HfTa2Ti3N6 (P-6m2, #187) / PET-OMat-S (machine-learned potential) / energy of formation: -1.5 eV per atom
TaIrCoNi (I-4m2) / PBEsol+SOC / net moment: 0.2 μB per atom
BaSrCa2P2O (I4mm) / MACE-MPA-0 (machine-learned potential) (remark: without LO-TO splitting) / top optical phonon: 378 cm⁻¹
ZrCo2P2 (I4/mmm, #139) / HSE12 / lowest optical phonon at the zone centre (negative if imaginary): 149.4 cm⁻¹